At the r²SCAN+rVV10 level, Ni grown pseudomorphically on V(110) (remark: this method missed its lab check on wetting; the slab's magnetism may be an artefact) shows a ΔEf (ML 2) per atom vs. unstrained bulk metal of 0.33 eV, a ΔEf (ML 3) per atom vs. unstrained bulk metal of 0.22 eV and an energy of the substrate-capped first monolayer relative to the uncapped overlayer, per film atom of 0.43 eV. According to rev-vdW-DF2, Mo grown pseudomorphically on Al(100) (remark: the same calculation in r2SCAN+rVV10 missed its lab check on wetting; a layer relaxed to another structure in this method) has a ΔEf (ML 2) per atom vs. unstrained bulk metal of 0.40 eV and a ΔEf (ML 3) per atom vs. unstrained bulk metal of 0.28 eV. According to RPBE, Co grown pseudomorphically on Pt(110) (remark: the same calculation in r2SCAN+rVV10 missed its lab check on wetting; a layer relaxed to another structure in this method) has a ΔEf (ML 2) per atom vs. unstrained bulk metal of 0.68 eV. At the r²SCAN+rVV10 level, Ru grown pseudomorphically on Ag(110) (remark: this method missed its lab check on wetting; the program warned about an electronic state) shows a ΔEf (ML 2) per atom vs. unstrained bulk metal of 0.25 eV. At the rev-vdW-DF2 level, V grown pseudomorphically on Pt(100) (remark: the same calculation in r2SCAN+rVV10 missed its lab check on wetting; a layer relaxed to another structure in this method) shows a ΔEf (ML 2) per atom vs. unstrained bulk metal of -0.22 eV and a ΔEf (ML 3) per atom vs. unstrained bulk metal of -0.01 eV. At the RPBE level, pseudomorphic W on bare cubic TaN(100) (remark: the same calculation in r2SCAN+rVV10 missed its lab check on wetting; depends on the slab's thickness, as the crystal is unstable; includes a change of the substrate itself; a soft, vacancy-free slab, unlike the real crystal; the slab's layers can slide, which moves energies by 0.2 eV) shows a ΔEf (ML 2) per atom vs. unstrained bulk metal of -0.54 eV. At the r²SCAN+rVV10 level, W grown pseudomorphically on Pd(110) (remark: this method missed its lab check on wetting; the slab's magnetism may be an artefact) shows a ΔEf (ML 2) per atom vs. unstrained bulk metal of 0.22 eV and an energy of the substrate-capped first monolayer relative to the uncapped overlayer, per film atom of -1.19 eV. At the DFT-PBEsol level, Fe grown pseudomorphically on Au(110) (remark: the same calculation in r2SCAN+rVV10 missed its lab check on wetting; two layers have merged into one denser, buckled layer; a form with a torn or sheared substrate is lower) shows a ΔEf (ML 2) per atom vs. unstrained bulk metal of 0.85 eV.